DFT results

Compound & Space group & Case & Theory & Calculated E_g [eV] \\
\hline
Cs2F6KMo & Fm-3m, No. 225 & - & PBEsol+DMFT & 3.5 \\
LiNaSSe3V2 & C2/m, No. 12 & (001) in-plane biaxial strain of -1.5% & HSE06 & 0.7 \\
CoIrLa & Imma, No. 74 & under 20 GPa & HSE06 & 0.0 \\
NiO2 & P63mc & - & HSE06+D3(BJ) & 2.7 \\
Mo2S2Se4Ti & P3m1, No. 156 & - & rev-vdW-DF2 & 0.0 \\
Ag4O5W & I4/m, No. 87 & - & SG4 & 0.0 \\
Ge3S2SnTe2 & R-3m, No. 166 & - & HSE06 & 0.4 \\
BiCa2HfO6 & C2/m, No. 12 & - & LDA & 0.0 \\
Co3Cr2Cu & P4/mmm, No. 123 & - & GGA-PBEsol & 0.0 \\
ReTe2 & P-6m2 & - & optB88-vdW & 0.0 \\
C6H8As2 & P21/c, No. 14 & - & HISS+SOC & 2.0 \\
Y2HfO5 & Cmcm & - & PBE0@PBE & 6.6 \\